Crystal  Symmetry  Theory  Result
Sc6Al2N  Fm-3m  r²SCAN  Sc atomic magnetic moment μ(Sc) 0.06 μ_B
AmB4O7  Pmn21  r²SCAN  Am atomic magnetic moment μ(Am) 6.38 μ_B
Ca8InN4  I4/m  r²SCAN  In atomic magnetic moment μ(In) 0.11 μ_B; N atomic magnetic moment μ(N) 0.03 μ_B
CsPbMnCl6  P1  r2SCAN+U+rVV10  Mn atomic magnetic moment μ(Mn) 3.72 μ_B